* Nb12Al3Sn intermetallic (space group Pmmm): r²SCAN resistivity times mean free path along worst axis 13.9 ×10⁻¹⁶ Ω m²
* Sr2YCu4O8 (space group Cmmm): r²SCAN nearest neighbours (Cu–O) 1.81 Å, nearest neighbours (Y–O) 2.37 Å, nearest neighbours (Sr–O) 2.69 Å
* Rb3Rh2O6 (rubidium rhodium oxide) (space group R-3): HSE06 sizes of the largest moments within atomic spheres (Rh) 0.85 μB, sizes of the largest moments within atomic spheres (O) 0.20 μB
* Pd6AgGe (palladium silver germanide) (space group P4/mmm): r²SCAN unscreened plasma energy of free electrons 4.80 eV, least unscreened plasma energy over polarisations 4.46 eV, plasmonic quality −ε1/ε2 at 633 nm 0.40, sunlight absorbed by an opaque piece 34 %, daylight through a 10 nm film 25 %, width of hyperbolic range 0.00 eV
* Tl2Ag2ZrS4 (thallium silver zirconium sulfide) (space group C2/m): r²SCAN hole mass (along b) 0.56 m_e, hole mass (at 8° from the normal to the bc plane) 0.81 m_e, hole mass (at 8° from c) 2.0 m_e
* YbPuO4 (ytterbium plutonium oxide) (space group R-3m): r²SCAN effective density of valence states at 300 K 7.9e+19 per cm³, distance to the next valence band of its spin 0.00 eV, distance to the valence top of the other spin 1.07 eV
* Ba2ZnGe3 (barium zinc germanide) (space group Fmmm): r²SCAN nearest neighbours (Zn–Ge) 2.44 Å, nearest neighbours (Ba–Ge) 3.51 Å
* CsTlGeTe3 (space group P-1): r²SCAN+rVV10 band centre from the valence band top (filled shells, Ge 4s) -9.04 eV, electrons per atom (filled shells, Ge 4p) 2.5, electrons per atom (filled shells, Te 5s) 1.8, band centre from the valence band top (filled shells, Te 5s) -10.27 eV, electrons per atom (filled shells, Te 5p) 4.4, band centre from the valence band top (filled shells, Te 5p) -1.63 eV